HfO<sub>2</sub> (Pca2<sub>1</sub>), F-H pair (F<sub>O</sub>–H<sub>i</sub>), charge 0, at a 3-fold site of O, C1 symmetry, atom: the defect's F, with 1 H, 4 Hf and 5 O as neighbours by r2SCAN → highest local vibrational mode (LVM) frequency with only this atom allowed to move 467 cm^-1, Einstein wavenumber along the intermediate principal axis (all other atoms fixed) 321 cm^-1, Einstein-oscillator wavenumber ν̃_E for one atom vibrating along its axis of smallest force constant in an otherwise rigid lattice 286 cm^-1
amorphous indium gallium oxide with an atomic In:Ga ratio of 3:1, O atom (of a hydroxyl; neighbours In at 2.13 Å (which has 6 O), In at 2.27 Å (6 O), In at 2.30 Å (6 O); H at 1.003 Å; 1.0 Å from the defect) at interstitial H (charge +1; as a hydroxyl; nearest metals In at 2.5 Å, In at 2.7 Å, In at 2.7 Å, In at 2.9 Å and In at 3.0 Å), 1 eV broadening applied, energy calibrant: measured ZnO peak by r2SCAN with a full core hole (remark: not checked against measurements; a learned potential made the glass; includes a lasting rearrangement of the glass) → O K-edge XAS peak cross-section (1st of 2 peaks) 0.94 Mb, O K-edge absorption cross section at the 2nd of 2 peaks 1.52 Mb
adsorbate-free hexagonal La<sub>2</sub>O<sub>3</sub>(0001) surface, reaction La(OCH3)* + CH3OH(g) → La(OCH3)2* + H* (on O) at a top La atom (originally bonded to 6 O), cell area 1.20 nm² by ωB97M-V//r2SCAN+rVV10 (remark: not checked against measurements) → ΔE of ligand uptake -1.43 eV
As<sub>2</sub>Se<sub>3</sub> (C2/m), Si interstitial (Si<sub>i</sub>) by HSE06 (remark: a charge may not be stable; a lower state may be missing; this method missed its lab check) → (4+/2+) transition level above the valence band 0.09 eV, (4+/2+) transition level below the conduction band 0.94 eV